First-principles data

Q: What does ωB97M-V/SMD//B3LYP-D4 with no outer waters give for [GeCl(H2O)2]⁺(aq) + Cl⁻(aq) ⇌ [GeCl2(H2O)](aq) + H2O (remark: this method missed its lab check; the method's mean absolute error on like measurements is 9.3 log units)?
A: The log K for binding at 25 °C is 11.7 and the ΔG° of reaction at 25 °C is -67.0 kJ mol⁻¹.

Q: What does ωB97M-V/C-PCM//B3LYP-D4 with no outer waters give for the binding of the C2H4NO2⁻ anion to [Al(C2H4NO2)(H2O)4]²⁺ yielding [Al(C2H4NO2)2(H2O)2]⁺ + 2 H2O in water (ligand, in any protonation state: glycinate) (remark: the same calculation in ωB97M-V/SMD missed its lab check)?
A: The log K for binding at 25 °C is 24.4.